Calculated properties

Crystal  Space group  System  Functional  Remark  Result
BaTeS3  Pnma, no. 62  (001) facet, slab thickness = 11.0 Å  GGA-PBEsol  -  VBM depth below vacuum 4.80 eV
Ga8SeS7  Cm  -  r2SCAN+D3(BJ)  -  volume per atom 21.8 Å^3/atom
Pb4SSe3  Pmm2, no. 25  neutral point defect S_i, 32-atom cell, chemical potentials of the pure elements  HSE  doubtful: it includes the strain energy of another functional's geometry  defect formation energy 1.47 eV
SrPb2F6  Immm  (001) surface, 18.6 Å film  GGA-PBEsol  -  VBM depth below vacuum 6.23 eV
Bi2NiO6  P4_2/mnm, no. 136  (001) facet, slab thickness = 19.5 Å  DFT-LDA  doubtful: it includes the strain energy of another functional's geometry  surface energy per unit area 1.18 J/m^2
TlAgO2  R-3m, no. 166  (11-20) facet, slab thickness = 8.6 Å  BLYP  -  electron affinity (EA) 5.01 eV
SnLa3Sb2  Immm, no. 71  -  DFT-LDA  -  DOS within ~0.2 eV of EF 0.606 states/eV per atom
Pb7Se2Te5  P-1, no. 2  point defect Sb_Pb (site 1 of 4), 1 of 14 replaced  HSE  -  theoretical occupied-unoccupied gap 0.000 eV
Bi2PoSe2  R3m, no. 160  free-standing 2D crystal, 2-layer  rVV10  doubtful: the gap is so narrow that the bands may be inverted  electron effective mass 0.06 m0
Pt4BaB4  I4/m, no. 87  -  HLE17  -  DOS within ~0.4 eV of EF 0.258 states/eV per atom
Ag8Pt  I4/mmm, no. 139  -  HSE12s  -  DOS within ~0.4 eV of EF 0.185 states/eV per atom
Ba2MgPtO6  Fm-3m  neutral Ba vacancy, 30-atom cell, from the pure elements  HSE  doubtful: it includes the strain energy of another functional's geometry  defect formation energy 10.00 eV
CuIr3  P4/mmm, no. 123  neutral point defect Cu_Ir (next to 12 Ir), 32-site supercell, μ_Cu at the Cu-rich limit  GGA-PBEsol  -  defect formation energy 0.99 eV
Al5Co  I4/mcm, no. 140  point defect Mn_Co, 1 of 4 replaced  r²SCAN  doubtful  substitution energy 1.09 eV
SnPb4Se5  C2/m, no. 12  -  N12  doubtful: the gap is so narrow that the bands may be inverted  electron effective mass 0.11 m0
wolframite-type TaScO4  -  point defect Ni_Ta, 1 of 4 replaced  HSE  doubtful: the cell isn't fully relaxed  theoretical width of the largest electronic gap close to EF 2.264 eV; theoretical occupied-unoccupied gap 0.385 eV; net spin magnetization integrated over the cell 1 μB; largest atomic spin magnetic moment 0.429 μB
Cu3Mg2P  P6_3/mmc, no. 194  (10-10) facet, slab thickness = 8.6 Å  GGA-PBEsol  -  work function 3.84 eV
AgCoRu6  P4/mmm, no. 123  -  mBEEF  -  DOS within ~0.4 eV of EF 1.175 states/eV per atom
Zr3Hf3GeSi2  P-62m, no. 189  -  AM05  doubtful: it includes the strain energy of another functional's geometry  formation energy from the elements -0.70 eV atom⁻¹
CuMoZr2  Fm-3m, no. 225  point defect W_Mo, 1 of 8 replaced  MS-B86bl  doubtful: it includes the strain energy of another functional's geometry  substitution energy 0.39 eV
Ga2Ca2O5  Ima2, no. 46  point defect S_O (6-fold site), 1 of 20 replaced  MACE-MPA-0+D3(BJ) (machine-learned potential)  -  substitution energy 3.69 eV
V2MoFe  P4/mmm  Ni substituting for Fe, 1 in 8  r²SCAN  doubtful: the cells may be in different spin or electronic states, so their differences needn't come from the stated change  substitution energy -2.03 eV
AlNi2Pt6  C2/m, no. 12  (001) facet, slab thickness = 7.7 Å  HSE  doubtful: it includes the strain energy of another functional's geometry  surface energy per unit area 2.27 J/m^2
CoNbTe2  P3m1, no. 156  -  PET-OMat-S+D3(BJ) (machine-learned potential)  -  VRH shear modulus G 29.62 GPa; Young's modulus E in the Hill approximation 77.22 GPa; second-order elastic constant C11 159.3 GPa; second-order elastic constant C12 78.89 GPa; second-order elastic constant C13 18.71 GPa; second-order elastic constant C33 88.63 GPa